Calculations on U2YTl3Te6 in No. 12 with r²SCAN+rVV10 yield a mean Bader charge (Tl) of 0.49 e, a mean Bader charge (Y) of 1.84 e, a mean Bader charge (U) of 1.68 e and a mean Bader charge (Te) of -1.11 e.
Calculations on CaLaPdGe2 in C2/m with DFT-r2SCAN yield a mean Bader charge (Ca) of 1.38 e, a mean Bader charge (La) of 1.57 e, a mean Bader charge (Pd) of -0.96 e and a mean Bader charge (Ge) of -0.99 e.